Computed values

When gaseous AuMe(CNMe) (name: methyl(methyl isocyanide)gold) is calculated with binary-encounter-Bethe (BEB) theory on Hartree-Fock orbitals with an ωB97M-V threshold (remark: not checked against measurements; Hartree-Fock's electronic state may differ from DFT's), the peak electron-impact total ionization cross section (TICS) is 15.2 Å² and the energy of the electron-impact ionisation cross-section maximum is 78 eV.
When the gas-phase dissociative electron attachment e⁻ + Mo(O)Me → MoO⁻ + CH3 is calculated with CCSD(T)//ωB97X-D3(BJ) (remark: not checked against measurements; some of this molecule's thresholds have a large triples correction; a ground state's spin is unsure), the Eth (thermochemical, 0 K) is 1.62 eV.